DFT results

Formula  Space group  Functional  Remark  Result  lab value
La6Zn3Al  P2_1/m  r²SCAN  -  mean net atomic charge of La from Bader analysis 0.88 e; mean net atomic charge of Zn from Bader analysis -1.25 e; mean net atomic charge of Al from Bader analysis -1.51 e  -
Sc6MgHf  P4/mmm  r²SCAN  -  calculated band gap with SOC 0.00 eV  -
Zr6RuAs2  P-62m  r²SCAN  -  reflectance (λ = 450 nm) 51 %; reflectance (λ = 550 nm) 54 %; reflectance (λ = 633 nm) 57 %; reflectance (λ = 650 nm) 58 %  -
Na5AuCl4  I4/mmm  r2SCAN+rVV10  -  enthalpy of formation -1.70 eV/atom  -
Ba2Si3O8 (dibarium trisilicate)  P2_1/c  r²SCAN  -  Pugh's ratio B/G 1.86; vl 5.25 km s⁻¹; transverse wave speed cT 2.94 km s⁻¹; average sound velocity 3.27 km s⁻¹; Debye temperature θD 389 K; minimum lattice thermal conductivity κ_min 0.99 W/(m K)  -
Li2AmF6  P-31m  r²SCAN  -  m* of holes parallel to the (001) plane 14 m0; hole effective mass along [001] 5.4 m0  -
ScZrCoRh  F-43m  r²SCAN  -  real permittivity ε′ at 633 nm 2.6; imaginary part of the dielectric constant at a wavelength of 633 nm 21  -
MgIr4Ga3  R-3m  r²SCAN  -  volume per atom 13.9 A^3/atom  -
Ag2HgSeBr2  Cmc2_1  r2SCAN+rVV10  -  EFG Vzz (Ag) 7.68 ×10²¹ V/m²; electric field gradient asymmetry η at the silver nucleus 0.35; EFG Vzz (Se) -23.0 ×10²¹ V/m²; electric field gradient asymmetry η at the selenium nucleus 0.21; EFG Vzz (Br) 5.66 ×10²¹ V/m²; electric field gradient asymmetry η at the bromine nucleus 0.84  -
C8H10Cl2N6Zn  C2/c  HSE  -  calculated direct band gap 3.08 eV; calculated band gap with SOC 3.08 eV  -
HgCrF5  C2/c  r2SCAN+U  -  effective mass of holes at 3° to the a-axis 22 m0; effective mass of holes in the b direction 35 m0  -
wolframite-type nickel molybdate  -  r2SCAN+U  -  3d orbital population per Ni atom (occupied states) 8.1; DOS-weighted average of E − E_VBM over occupied Ni 3d states -2.48 eV; 4d orbital population per Mo atom (occupied states) 3.3; DOS-weighted average of E − E_VBM over occupied Mo 4d states -4.35 eV; 2p orbital population per O atom (occupied states) 4.9; DOS-weighted average of E − E_VBM over occupied O 2p states -2.85 eV  -
K5Cl4F  I4/mmm  r2SCAN+rVV10 shifted to the HSE06 gap  -  long-wavelength index of refraction 1.52; ε_inf 2.31; refractive index at 589 nm 1.53; optical birefringence (λ → ∞) 0.000; optical anisotropy Δn (589 nm) 0.000; Abbe's number 54  -
LaGa4  Imma  r²SCAN  -  La 5d PDOS at EF (states/eV/La atom) 0.42; La 4f PDOS at EF (states/eV/La atom) 0.16; Ga 4s PDOS at EF (states/eV/Ga atom) 0.091; Ga 4p PDOS at EF (states/eV/Ga atom) 0.27  -
SrCa2Cu2Si2  R-3m  r²SCAN  metallic, and in good metals electrons carry most of the heat  Pugh's ratio B/G 1.40; vl 4.28 km s⁻¹; transverse wave speed cT 2.59 km s⁻¹; average sound velocity 2.86 km s⁻¹; Debye temperature θD 299 K; minimum lattice thermal conductivity κ_min 0.65 W/(m K)  -
BaCaYSbO6  F-43m  r²SCAN  -  CBM effective mass 0.40 m0  -
Mg3Rh5Si2  P4/mbm  r²SCAN  -  enthalpy of formation -0.73 eV/atom  -
BaY4Al5  P4/mmm  r²SCAN  metallic, and in good metals electrons carry most of the heat  Pugh's ratio B/G 1.81; vl 4.75 km s⁻¹; transverse wave speed cT 2.68 km s⁻¹; average sound velocity 2.98 km s⁻¹; Debye temperature θD 302 K; minimum lattice thermal conductivity κ_min 0.65 W/(m K)  -
P4N4F8  P2_1/c  r2SCAN+rVV10  -  energy above hull (E_hull) 0.0 meV per atom; atomisation energy per atom 4.49 eV/atom; volumetric mass density 2.58 g cm⁻³  density 2.239 g/cm³ (cyclic tetramer)
WRh2Pd4  C2/m  r²SCAN  -  width of the photon-energy range with hyperbolic dispersion 0.00 eV; mean imaginary part of the interband dielectric function from 800 to 2500 nm 78  -
Co2Ta4Se13  C2/m  r2SCAN+rVV10  -  3d orbital population per Co atom (occupied states) 7.8; EF-referenced center of mass of the occupied Co 3d partial DOS -2.12 eV; 5d orbital population per Ta atom (occupied states) 3.9; 4p orbital population per Se atom (occupied states) 4.3; EF-referenced center of mass of the occupied Se 4p partial DOS -3.68 eV  -
BaCo2P2  I4/mmm  r²SCAN  -  shear modulus 54.2 GPa; Young's modulus 135 GPa; ν 0.25; volumetric mass density 5.90 g cm⁻³; B 89.3 GPa; elastic anisotropy (universal index) 0.38  -
KLi6WO6  R-3m  r2SCAN+U  -  net spin moment 0.07 μ_B/atom  -
Y8AuAs3Te4  R-3m  r2SCAN+rVV10  -  EFG Vzz (As) -1.30 ×10²¹ V/m²; electric field gradient asymmetry η at the arsenic nucleus 0.22; As quadrupolar coupling magnitude 9.77 MHz; highest pure quadrupole resonance frequency of arsenic 4.93 MHz  -
Sc10B2Cl15  P-1  r²SCAN  -  dNN(Sc–B) 2.29 Å; dNN(Sc–Cl) 2.52 Å  -
Y3Mg3RhCuGa  P-6  r²SCAN  -  reflectance (λ = 450 nm) 60 %; reflectance (λ = 550 nm) 64 %; reflectance (λ = 633 nm) 59 %; reflectance (λ = 650 nm) 58 %  -
SrRhF6  R-3  r²SCAN  -  mean Rh spin moment together with the spin it induces in its surroundings 1 μB  -
NbMnRuAl  F-43m  r²SCAN  -  Nb 4d PDOS at EF (states/eV/Nb atom) 0.44; Mn 3d PDOS at EF (states/eV/Mn atom) 0.72; Ru 4d PDOS at EF (states/eV/Ru atom) 0.41; Al 3p PDOS at EF (states/eV/Al atom) 0.16  -
CaPt2SnSi  P4/nmm  r²SCAN  -  Ca 3d PDOS at EF (states/eV/Ca atom) 0.34; Pt 5d PDOS at EF (states/eV/Pt atom) 0.29; Sn 5s PDOS at EF (states/eV/Sn atom) 0.074; Sn 5p PDOS at EF (states/eV/Sn atom) 0.34; Si 3p PDOS at EF (states/eV/Si atom) 0.45  -
GdAsTe  Pnma  r2SCAN+rVV10  -  density of states effective mass for electrons 0.36 m0; conduction band effective density of states Nc at room temperature 5.4e+18 per cm³; energy offset of the next same-spin conduction band 0.00 eV; hole effective mass 0.40 m0; mh* (DOS) 1.2 m0; valence band effective density of states Nv at room temperature 3.4e+19 per cm³  -
LiGd(CN2)2  P2_1/m  r²SCAN  -  energy separation to the next valence band of the same spin 0.17 eV  -
Mg2Pd2Zn  Immm  r²SCAN  -  dNN(Pd–Zn) 2.50 Å; dNN(Mg–Pd) 2.72 Å  -